Simulation summary

[DFT (PBEsol)] ordered W₀.₅Mo₀.₅O₃ (No. 85): computed band gap = 0.81 eV
[DFT (PBE)] ordered Sn₀.₅Ge₀.₅S, two-dimensional crystal, +1.5% uniaxial strain in its plane, at right angles to a shortest lattice vector, other dimensions held: computed band gap = 1.02 eV
[hybrid DFT (HSE06)] RuAsP (No. 31), -2.25% uniaxial strain along [001], other dimensions held: computed band gap = 1.01 eV [measured: unstrained RuAsP (phase not stated): optical gap 0.8 eV (298 K, approximate, sintered powder, diffuse reflectance)]
[HSEsol] InAlO₃ (No. 146): computed band gap = 3.82 eV
[DFT (PBEsol)] TaSbCl (No. 156), at 8 GPa: computed band gap = 0.00 eV
[DFT (PBEsol)] CuZr (No. 8), +1% biaxial strain in the (010) plane: computed band gap = 0.00 eV
[HSE06@PBE] SnGe₂SeTe₂ (No. 156), +0.75% biaxial strain in the (0001) plane: computed band gap = 0.49 eV
[HSE06@PBE] ZnAl2O4 spinel (Fd-3m), -1.6% biaxial strain in the (001) plane: computed band gap = 5.81 eV